We ran DFT-PBEsol on orthorhombic Co3Ir3WTa [#38] and found that its net magnetic moment μ is 0.00 μB per atom. When the (001) surface of InNiO3 [Pnma] (7.6 Å film) is calculated with DFT-r2SCAN, the net magnetic moment μ is 0.20 μB per atom. We ran DFT-r2SCAN on a (100) film of HfWTi2O8 (about 10 Å thick ({100} on the underlying tetragonal axes)) (remark: doubtful: the cell isn't fully relaxed) and found that its net magnetic moment μ is 0.16 μB per atom. We ran DFT-r2SCAN on the (100) face of tetragonal Fe2Sr2OSe2F2 [#139] (6.0 Å film) and found that its net magnetic moment μ is 0.89 μB per atom. When the (100) surface of ZnVO3 [Pnma] (10.2 Å film) is calculated with DFT-r2SCAN, the net magnetic moment μ is 0.20 μB per atom. We ran DFT-r2SCAN on a 2D form of VHfS2Se2 and found that its net magnetic moment μ is 0.18 μB per atom. When MoRh2Co [I4/mmm] is calculated with DFT (LDA), the net magnetic moment μ is 0.32 μB per atom. We ran rVV10 on a 2D form of triclinic HMnCl3 [#2] (1 layer) (remark: not the ground state) and found that its net magnetic moment μ is 1.00 μB per atom.